{"formula": "vapor-phase conversion of SiH2I2 and SiH(CH3)3 into SiH3I and SiI(CH3)3 by exchange of ligands", "xc": "ωB97X-D3(BJ)", "length of the reacting Si–I bond in the first reactant [Å]": 2.41, "Si–I Mayer bond order in the first reactant (reacting bond)": 1.18, "Hirshfeld charge of Si in the first reactant [e]": 0.24, "r(Si-H) for the reacting bond of reactant 2 [Å]": 1.49, "Mayer bond order of the reacting Si-H bond in the second reactant": 0.94, "Hirshfeld charge of the silicon atom in the second reactant [e]": 0.36}
{"formula": "SiI(CH3)3 + HI → SiI2(CH3)2 + CH4 (gas-phase protonolysis)", "xc": "ωB97X-D3(BJ)", "length of the newly formed Si–I bond in the first product [Å]": 2.43, "Si-I Mayer BO (bond formed, product 1)": 1.14, "partial atomic charge (Hirshfeld) on Si in product 1 [e]": 0.30, "length of the newly formed H–C bond in the second product [Å]": 1.10, "MBO of the newly formed H–C bond in product 2": 1.00}
{"formula": "post-reaction complex of the ligand exchange TaH3I2 + SiH4 → TaH4I + SiH3I in the gas phase", "case": "total electron spin 0", "xc": "ωB97X-D3(BJ)", "Si–I separation for the bond created by the reaction [Å]": 2.49, "Mayer bond order for the silicon–iodine bond established in the course of the reaction": 0.96}